Computed values

r2SCAN+rVV10 run on triclinic Tl2GeSe3 (P-1) finished: mean Bader atomic volume of thallium = 31.0 Å³, mean Bader atomic volume of germanium = 15.2 Å³, mean Bader atomic volume of selenium = 32.3 Å³
r2SCAN run on orthorhombic InCoHf (Cmcm) finished: E_f = -0.26 eV per atom
r2SCAN run on orthorhombic ordered MgIn0.5Al0.5 (Pmmm) finished: ε2^inter(3 eV) = 7.5, ε2^inter(5 eV) = 1.2
r2SCAN run on cubic AuNi4Ho (F-43m) finished: magnitude of the Ni spin magnetic moment with spin-orbit coupling, excluding 4f moments = 0.36 μ_B, total spin moment without the 4f contribution (with SOC) = 1.19 μB per formula unit